Calculated properties

Within r2SCAN+D3(BJ), a neutral sulfur antisite on the tellurium site (next to 3 W) in WVS3Te (P3m1, no. 156) (36-atom cell) is found to have a D(E) averaged from about 0.4 eV below to about 0.4 eV above E$_{F}$ of 0.213 states/eV per atom, a degree of spin polarisation around E$_{F}$ of -5.45 %, a M$_{tot}$ per cell of 6.11 Bohr magnetons and a maximum local spin moment of 1.204 Bohr magnetons.
BaZnIn$_{6}$ (P4/mmm) was studied in r2SCAN, where its D(E) averaged from about 0.4 eV below to about 0.4 eV above E$_{F}$ equals 0.290 states/eV per atom.
Within r2SCAN, a Ta-on-Zr substitution ($\mathrm{Ta_{Zr}}$) in Zr$_{2}$Pd$_{9}$Ga (P4/mmm) (1 in 4) is found to have a D(E) averaged from about 0.4 eV below to about 0.4 eV above E$_{F}$ of 0.157 states/eV per atom.
UAu$_{2}$Sn (R$\bar{3}$m) was studied in PBEsol, where its D(E) averaged from about 0.4 eV below to about 0.4 eV above E$_{F}$ equals 1.698 states/eV per atom and its maximum local spin moment equals 2.108 Bohr magnetons.
Within r2SCAN+rVV10, LaPdGa2Al4 (P4/mmm) (remark: doubtful) is found to have a D(E) averaged from about 0.4 eV below to about 0.4 eV above E$_{F}$ of 0.210 states/eV per atom.
Within LDA, Zr3PdNi3As4 (Pm) is found to have a D(E) averaged from about 0.4 eV below to about 0.4 eV above E$_{F}$ of 0.396 states/eV per atom.
Within r2SCAN, a La-on-U substitution ($\mathrm{La_{U}}$) in uranium diboride (UB$_{2}$) (P6/mmm) (1 in 12) is found to have a D(E) averaged from about 0.4 eV below to about 0.4 eV above E$_{F}$ of 0.912 states/eV per atom.
Within r2SCAN, an I-on-Se substitution ($\mathrm{I_{Se}}$) in ZrGaSe (P4/nmm) (1 in 8) is found to have a D(E) averaged from about 0.4 eV below to about 0.4 eV above E$_{F}$ of 0.406 states/eV per atom.
A neutral missing N atom ($\mathrm{Va_{N}}$) (next to 5 Ti and 1 V) in Ti$_{3}$VC$_{2}$N$_{2}$ (Cm) (32-atom cell) was studied in PBEsol, where its D(E) averaged from about 0.4 eV below to about 0.4 eV above E$_{F}$ equals 0.405 states/eV per atom.
A Cl-on-S substitution ($\mathrm{Cl_{S}}$) in Cu$_{2}$ZnAsS$_{4}$ (I$\bar{4}$2m) (1 in 16) was studied in r2SCAN+SOC, where its D(E) averaged from about 0.4 eV below to about 0.4 eV above E$_{F}$ equals 0.273 states/eV per atom.
Within r2SCAN, a Pb-on-Co substitution ($\mathrm{Pb_{Co}}$) in inverse Heusler Mn$_{2}$CoGe (F$\bar{4}$3m) (1 in 8) (remark: doubtful: the cell isn't fully relaxed) is found to have a D(E) averaged from about 0.4 eV below to about 0.4 eV above E$_{F}$ of 0.567 states/eV per atom, a degree of spin polarisation around E$_{F}$ of -20.86 %, a M$_{tot}$ per cell of 59.39 Bohr magnetons and a maximum local spin moment of 3.881 Bohr magnetons.
Within r2SCAN, TaTi$_{2}$Nb$_{12}$ (I4/m) is found to have a D(E) averaged from about 0.4 eV below to about 0.4 eV above E$_{F}$ of 1.399 states/eV per atom and a mixing energy relative to TiNb$_{4}$ and TaNb$_{4}$ in the I4/m structure of 0.877 meV/atom.
Within PBEsol, a Nb-on-Mo substitution ($\mathrm{Nb_{Mo}}$) (site 1 of 3) in Ti$_{5}$Mo$_{3}$N$_{4}$ (Pmm2) (1 in 6) is found to have a D(E) averaged from about 0.4 eV below to about 0.4 eV above E$_{F}$ of 0.675 states/eV per atom.
A neutral missing Sc atom ($\mathrm{v_{Sc}}$) (next to 12 Co, 3 Sc and 1 Zr) in Sc$_{3}$ZrCo$_{8}$ (R3m) (36-atom cell) was studied in r2SCAN+rVV10 (remark: doubtful: the cells may be in different spin or electronic states, so their differences needn't come from the stated change), where its D(E) averaged from about 0.4 eV below to about 0.4 eV above E$_{F}$ equals 0.828 states/eV per atom.
Within MS-PBEl, Sc$_{4}$Pt$_{2}$AgZn (R$\bar{3}$m) is found to have a D(E) averaged from about 0.4 eV below to about 0.4 eV above E$_{F}$ of 0.590 states/eV per atom.
Within HSE06, ordered Mg$_{1.5}$Zn$_{0.5}$Au (P4/mmm) (remark: doubtful) is found to have a D(E) averaged from about 0.4 eV below to about 0.4 eV above E$_{F}$ of 0.231 states/eV per atom.
A neutral interstitial C atom ($\mathrm{C_{i}}$) in NbWAl$_{6}$ (C2/m) (24-atom cell) was studied in optB88-vdW, where its D(E) averaged from about 0.4 eV below to about 0.4 eV above E$_{F}$ equals 0.378 states/eV per atom.
Within LDA, lacunar spinel Ti$_{4}$GaS$_{8}$ is found to have a D(E) averaged from about 0.4 eV below to about 0.4 eV above E$_{F}$ of 0.660 states/eV per atom.
Fe substituting for Si in Mn5Si3-type Zr5Si3 (P63/mcm) (1 in 12) was studied in PBEsol, where its D(E) averaged from about 0.4 eV below to about 0.4 eV above E$_{F}$ equals 0.662 states/eV per atom, its degree of spin polarisation around E$_{F}$ equals -1.07 %, its M$_{tot}$ per cell equals 1.025 Bohr magnetons and its maximum local spin moment equals 1.149 Bohr magnetons.
Y$_{2}$Pt$_{3}$ZnGa$_{4}$ (P$\bar{4}$m2) was studied in r2SCAN, where its D(E) averaged from about 0.4 eV below to about 0.4 eV above E$_{F}$ equals 0.476 states/eV per atom.
Within r2SCAN+D3(BJ), a neutral O interstitial in Rh3Pt (I4/mmm) (32-atom cell) is found to have a D(E) averaged from about 0.4 eV below to about 0.4 eV above E$_{F}$ of 1.344 states/eV per atom.
A Zr-on-Ti substitution ($\mathrm{Zr_{Ti}}$) (site 1 of 2) in NbTi$_{2}$SnS$_{8}$ (C2) (1 in 8) was studied in HSEsol, where its D(E) averaged from about 0.4 eV below to about 0.4 eV above E$_{F}$ equals 0.228 states/eV per atom.
Within SCAN, MgRhGa (P31m) is found to have a D(E) averaged from about 0.4 eV below to about 0.4 eV above E$_{F}$ of 0.363 states/eV per atom.
Within r2SCAN, a neutral interstitial O atom ($\mathrm{O_{i}}$) in La$_{2}$RhNi$_{3}$Si$_{4}$ (P$\bar{4}$m2) (30-atom cell) is found to have a D(E) averaged from about 0.4 eV below to about 0.4 eV above E$_{F}$ of 0.500 states/eV per atom.
Within r2SCAN, a neutral missing Pt atom ($\mathrm{v_{Pt}}$) (next to 1 Nb and 11 Pt) in NbPt$_{7}$ (C2/m) (32-atom cell) is found to have a D(E) averaged from about 0.4 eV below to about 0.4 eV above E$_{F}$ of 0.800 states/eV per atom.
An I-on-Se substitution ($\mathrm{I_{Se}}$) (site 4 of 4) in CsV$_{5}$Se$_{8}$ (C2/m) (1 in 24) was studied in PBEsol (remark: doubtful), where its D(E) averaged from about 0.4 eV below to about 0.4 eV above E$_{F}$ equals 0.638 states/eV per atom, its degree of spin polarisation around E$_{F}$ equals 41.83 %, its M$_{tot}$ per cell equals 12.99 Bohr magnetons and its maximum local spin moment equals 1.786 Bohr magnetons.
An Au-on-Pt substitution ($\mathrm{Au_{Pt}}$) (site 2 of 2) in NbPt$_{3}$ (Pmmn) (1 in 24) was studied in HSE06, where its D(E) averaged from about 0.4 eV below to about 0.4 eV above E$_{F}$ equals 0.393 states/eV per atom.
Within r2SCAN, a neutral missing Zr atom ($\mathrm{v_{Zr}}$) (8-fold site) in Zr$_{3}$CoSi$_{3}$ (C2/m) (42-atom cell) is found to have a D(E) averaged from about 0.4 eV below to about 0.4 eV above E$_{F}$ of 0.533 states/eV per atom.
A neutral missing S atom ($\mathrm{v_{S}}$) (site 3 of 3) in NbWS$_{3}$Te (Pm) (36-atom cell) was studied in HSE06+D3(BJ), where its D(E) averaged from about 0.4 eV below to about 0.4 eV above E$_{F}$ equals 0.279 states/eV per atom.
A neutral missing Ta atom ($\mathrm{v_{Ta}}$) (14-fold site) in Ta$_{3}$W$_{4}$ (I4/mmm) (35-atom cell) was studied in PBEsol, where its D(E) averaged from about 0.4 eV below to about 0.4 eV above E$_{F}$ equals 0.645 states/eV per atom.
Within r2SCAN, a neutral Pb-on-Fe antisite in LiFePb2O6 (R3) (40-atom cell) is found to have a D(E) averaged from about 0.4 eV below to about 0.4 eV above E$_{F}$ of 0.200 states/eV per atom, a degree of spin polarisation around E$_{F}$ of -41.10 %, a M$_{tot}$ per cell of 3.565 Bohr magnetons and a maximum local spin moment of 1.364 Bohr magnetons.
Within r2SCAN, a neutral Al-on-Cu antisite in YCu3Al2 (P6/mmm) (54-atom cell) is found to have a D(E) averaged from about 0.4 eV below to about 0.4 eV above E$_{F}$ of 0.390 states/eV per atom.